Simulation summary

According to the study of a defect (r2SCAN, against HSE06's band edges), the V_O defect in Mg₂O₄Ti (space group Pnma, no. 62) has an oxygen vacancy formation energy (oxygen-poor limit, EF at midgap) of -0.24 eV. According to r2SCAN, AsGa₃₈N₃₇ (space group P3, no. 143) has a net spin moment of 0.00 μB/atom. According to r2SCAN, In₂PdY (space group Cmcm, no. 63) has an incompressibility of 90 GPa. At the r2SCAN level, AsBa₆H₆I₃ (space group R3̄m, no. 166) shows a shear modulus of 15 GPa and a modulus of elasticity of 39 GPa. According to r2SCAN+rVV10, the (0001) surface of AgBi4S7 (space group P-3m1) has a specific surface energy of 0.14 J/m^2. According to r2SCAN, AsHf₂PdRhSn (space group R3m, no. 160) has a net spin moment of 0.00 μB/atom. According to r2SCAN+rVV10, Li2PaCl6 (space group P-31c) has a shear modulus of 13 GPa and a modulus of elasticity of 32 GPa. According to r2SCAN+rVV10, MgBi2 (space group C2/m) (remark: with most of the surface rearranged) has a Wulff shape elongation of 1.06, a flatness of the equilibrium crystal shape of 1.21, a surface area fraction of the dominant form on the equilibrium crystal shape of 28 %, a surface energy weighted by Wulff facet area fractions of 0.43 J/m^2, a formation energy ΔEf for a 5 nm crystallite of 0.054 eV per atom and a degree of sphericity of the equilibrium crystal habit of 0.92. According to r2SCAN+rVV10, AlCsTe₂ (space group C2/c, no. 15) has a calculated density of 4.31 g cm⁻³, an energy above the lowest-energy combination of other phases of -94 meV per atom and a cohesive energy of 3.38 eV per atom. At the r2SCAN level, ScZr3O (space group Pm-3m) shows a net spin moment of 0.00 μB/atom. At the r2SCAN+D4 level, GeO₄Te (space group P2₁/m, no. 11) shows an average volume per atom of 14.4 Å^3/atom. At the r2SCAN level, Pt6InGa5 (space group P-62m) shows an incompressibility of 151 GPa. According to HSE06, Ba2Si2Se (space group C2/c) has a calculated band-gap energy of 1.50 eV. At the an estimate of Ce³⁺'s light (r2SCAN+U ΔSCF and a learned potential's force constants, scaled to measurement) level, CaCs₄H₄S (space group I4/m, no. 87) shows an estimated Ce³⁺ 5d–4f photoluminescence (PL) energy of 1.65 eV. According to r2SCAN, AlCu₈Fe₃Ni₄S₁₆ (space group I4̄2m, no. 121) has an average volume per atom of 17.5 Å^3/atom. According to r2SCAN, Hf₂NSn MAX phase has an enthalpy of formation of -1.09 eV per atom. According to r2SCAN+U, a (010)-oriented surface of AlBeCuO₄ (space group Pnma, no. 62) (remark: may be polar) has a specific surface energy of 1.69 J/m^2. At the r2SCAN level, S₃₂Ta₃V₁₄ (space group P3̄m1, no. 164) shows an average volume per atom of 18.6 Å^3/atom. At the r2SCAN level, Al₃Co (space group C2/m, no. 12) shows a net spin moment of 0.00 μB/atom. According to r2SCAN, Sr16Bi7PdPtSc7O48 (space group P1) has a calculated band-gap energy of 0.87 eV. At the r2SCAN level, Hf3ReSi3 (space group Cmcm) shows a shear modulus of 96 GPa and a modulus of elasticity of 246 GPa. At the r2SCAN level, CuO₅SeTh₂Y (space group P4/nmm, no. 129) shows an ε_elec from r2SCAN of 5.59. According to r2SCAN+rVV10, As₇Re₃ (space group Im3̄m, no. 229) (no spin) has a calculated density of 10.67 g cm⁻³, a cohesive energy of 4.59 eV per atom and a total density of states (TDOS) at EF of 0.559 per eV per atom. According to r2SCAN, BNiO₃ (space group R3̄, no. 148) has a calculated density of 4.74 g cm⁻³, an energy above the lowest-energy combination of other phases of 33 meV per atom and a cohesive energy of 5.65 eV per atom.